Computed values

bcc Bi by PBE (remark: doubtful) → D(E) averaged from about 0.4 eV below to about 0.4 eV above EF 0.606 states/eV per atom
GaBAl2N4 [Pm] by PBEsol → hole conductivity effective mass (directional harmonic mean) 0.684 m0, maximum zone-centre phonon frequency ω_max of the modelled cell 911.0 cm^-1
LaYO3 [P3m1], (11-20) surface, 7.6 Å film by CHGNet 0.3.0 (machine-learned potential) → surface energy 0.8 J/m^2
SnCuO2 [No. 99], two-dimensional structure, 1 layer by PBE+D3(BJ) → D(EF) 0.231 states/eV per atom
Mg2CdZn3O6 [No. 156], In-on-Cd substitution (InCd), 1 in 4 by PET-OMat-S (machine-learned potential) → energy of substitution 0.2 eV
GaAl2As3 [No. 44], neutral Li at an interstitial site (Li_i), 30-atom cell, from the pure elements by LAK (remark: doubtful: it includes the strain energy of another functional's geometry) → defect formation enthalpy ΔHf 1.1 eV
CuTe2Cl [No. 14], two-dimensional structure, 3 layers by rev-vdW-DF2 → EA 4.6 eV
Ga5P2As2Sb [No. 44], (100) face, 8.0 Å film by PBEsol → surface energy 0.7 J/m^2